DFT results

We ran DFT-HSE06 on a Mo-for-Sb substitution (Mo_Sb) in Ba3MnSb2O9 [No. 164] (1 in every 4 substituted) (remark: doubtful: the run may have ended in a false, metastable or unconverged electronic or spin state) and found that its net spin magnetization integrated over the cell is 9.123 μB.
We ran GAM on cadmium metastannate [No. 161] and found that its effective mass of electrons is 0.18 m0.
When a neutral vacant H site (Va_H) in FrAsH [No. 12] (36-atom cell, chemical potentials of the pure elements) is calculated with DFT-PBEsol, the formation energy E_f is 0.53 eV.
We ran rVV10 on an isolated sheet of diindium pentatelluride(II) (layer number N = 1) and found that its mean nearest-neighbour (NN) spacing is 2.864 Å, its out-of-plane distance between the outermost atoms is 4.207 Å, its cell length a is 4.397 Å and its length of lattice vector b is 16.68 Å.
When Sr substituting for La (site 1 of 2) in La3TiPd12 [P4/mmm] (1 in 6) is calculated with DFT-PBEsol, the substitution energy is 1.67 eV.
We ran DFT-HSE06 on rocksalt lead polonide (remark: doubtful: it includes the strain energy of another functional's geometry) and found that its heat of formation is -0.35 eV atom⁻¹.
When the (010) surface of Ge5Si3C2 [Imm2] (5.4 Å film) is calculated with DFT (LDA), the work function is 4.81 eV.
We ran DFT-PBEsol on Ga6NP3As2 [Pm] and found that its average volume per atom is 19.3 A^3/atom.
When a neutral vacant P site (Va_P) (site 3 of 4) in Al4P3As [No. 38] (32-atom simulation cell) is calculated with DFT-r2SCAN, the mean radial displacement of the defect's first coordination shell (positive outward) is -0.174 Å and the maximum host-atom displacement Δr_max is 0.214 Å.
When a Li-for-Zn substitution (Li_Zn) (site 2 of 3) in Ba2Zn4In3Sn [No. 115] (1 in every 16 substituted) is calculated with DFT-r2SCAN, the substitution energy is -0.15 eV.
When a neutral Al-on-Pt antisite defect (Al_Pt) in BaPtAl6 [No. 123] (32-atom simulation cell) is calculated with DFT-r2SCAN, the DOS within ~0.4 eV of EF is 0.247 states/eV per atom.
We ran DFT-r2SCAN on the (100) surface of YCo2Si2 [I4/mmm] (7.7 Å film) and found that its DOS within ~0.2 eV of EF is 0.758 states/eV per atom.
When a Zn-for-Mg substitution (Zn_Mg) in MgBeSn2P4 [No. 82] (1 in every 4 substituted) is calculated with PET-MAD-S 1.6 (machine-learned potential), the substitution energy is 0.39 eV.
When NbMo4PtAl2 [No. 6] is calculated with r2SCAN+D3(BJ), the average volume per atom is 15.3 A^3/atom.
When the Zr2TaGe6(001) surface [No. 21] (film 13.9 angstroms in thickness) is calculated with DFT-r2SCAN, the work function is 3.65 eV.
We ran DFT-r2SCAN on ZrPd6Au2 [No. 12] and found that its cell length a is 8.888 Å, its length of lattice vector b is 4.067 Å and its unit cell dimension c is 8.378 Å.